{"formula": "clean NiSi(010) (Pnma setting, b the shortest axis)", "case": "surface Ni atom (bonded to 6 Si, and to Zn of the adsorbate; 1.4 Å below the adsorbate-free surface's top heavy atom) beside reacted ZnEt2 (split into C2H5Zn (on Ni and Si) and C2H5 (on Si)), adsorbed at an areal density of 0.44/nm²", "xc": "r²SCAN+rVV10", "remark": "the thin slab distorts; the surface is metastable, as it has a lower form; other products may be lower", "shortest bond length Ni-Si [Å]": 2.31, "longest bond length Ni-Si [Å]": 2.50, "bond length Ni-Zn (to the adsorbate) [Å]": 2.81}